First-principles data

NbSi2 [No. 180] by PBEsol + defect scattering theory (remark: not checked against measurements; this defect holds the excess only below a site fraction of about 4e-16 at 400 °C) → residual resistivity per at.% excess Nb in the dilute limit, with Si vacancies as the compensating defect 145 μΩ·cm